First-principles data

Formula  Case  Method  Hf-Cl bond length (bond that breaks during the reaction) [Å]  Mayer bond order of the reaction's scissile Hf–Cl bond  H-N bond length (bond that breaks during the reaction) [Å]  Mayer bond order of the reaction's scissile H–N bond  Hafnium–nitrogen distance for the bond that the reaction forms [Å]  Mayer bond order (MBO) of the Hf–N bond created during the reaction
the reactant complex of the gas-phase reaction HfCpCl3 + Si(NH2)(OSiH3)3 → Hf(NHSi(OSiH3)3)CpCl2 + HCl  singlet; second reactant: a molecular model of an amino group on oxide; surface modeled: silicon oxynitride  ωB97X-D3(BJ)  2.48  0.92  1.01  0.88  2.39  0.51